* N_O in amorphous Ga-Zn oxide (Ga:Zn = 1:1), at an O site originally bonded to Ga at 1.79 Å, Zn at 1.90 Å, Zn at 1.95 Å: HSE06 (relaxed in HSE06) (remark: a learned potential made the glass; not checked against measurements, and a related check on crystals missed; the RPA puts such levels lower in energy; one site in one model; includes a lasting rearrangement of the glass) (+1/−1) CTL below the CBM 1.16 eV
* amorphous Ga2O3, O atom (neighbours Ga at 1.84 Å (which has 4 O), Ga at 1.90 Å (5 O), Ga at 1.91 Å (3 O); 3.06 Å from the defect) at an O vacancy (charge 0; the missing O was bonded to 3 Ga; nearest metals Ga at 1.5 Å, Ga at 1.7 Å, Ga at 2.2 Å, Ga at 3.3 Å and Ga at 3.5 Å): r²SCAN (remark: such values missed their lab check; a learned potential made the glass) ¹⁷O QCC (C_Q) 5.60 MHz, ηQ 0.20
* clean (100)-oriented TiN surface, reaction phenol → OPh* + H* (by O-H scission, with the H going to the surface's N), 1.16 nm² cell: r²SCAN+rVV10 dTS(H–N) of the bond formed in the reaction 1.35 angstrom, O–H separation at the saddle point for the bond that breaks 1.19 angstrom, lower bound on the saddle-point imaginary frequency 1046 1/cm, zero-point energy of the transition state less that of the separated reactants -0.12 eV
* a-InGaZnO (In:Ga:Zn = 3:1:2), O atom (bonded to 2 In and 1 Ga; 3.16 Å from the defect) at an O vacancy (charge 0; the missing O was bonded to 3 In and 1 Zn; nearest metals Zn at 1.6 Å, In at 1.9 Å, In at 2.5 Å, In at 2.9 Å and In at 3.1 Å): LAK on r²SCAN geometries (remark: such values missed their lab check; a learned potential made the glass; it may ionize in a larger cell) ¹⁷O QCC (C_Q) 3.88 MHz
* clean Ge(001)-2×1, strained by −3.0% in its plane, reaction BH3(g) → BH2* + H* (dissociative adsorption) at the two atoms of one dimer (bare Ge and bare Ge), 2.41 nm² cell: r²SCAN+rVV10 (remark: this method missed its lab check on barriers; other bonds change too) reverse activation barrier Ea(rev) 0.15 eV
* NaLuPd6O8 [Pm-3], r2SCAN structure: LAK + Boltzmann transport with a constant mean free path (remark: the same calculation in r2SCAN missed its lab check; it has a gap, or nearly one, in some functional, so may be no metal) apparent carrier concentration from the magnitude of the mean Hall coefficient at 295 K 0.228 ×10²² cm⁻³, μH/λ at 295 K (mean free path λ in nm) 2.52 cm2/V·s
* diffusion of the Si vacancy along the Σ11 (113)[1-10] symmetric tilt grain boundary in fluorite NiSi2: RPBE (remark: not checked against measurements) E_seg relative to the same defect in bulk NiSi2 (negative = bound) -0.50 eV
* bare Cu(111), inhibitor layer of CF3COOH (bound by CF3COOH → C2O2F3* + ½ H2), 1.48 nm² cell, 0.7 molecules per nm²: r²SCAN+rVV10 surface coverage θ from the molecules' van der Waals radii 0.13, diameter of the widest gap between adsorbed molecules 10.5 angstrom, mean vertical distance from the surface to the molecules' topmost atoms 4.7 angstrom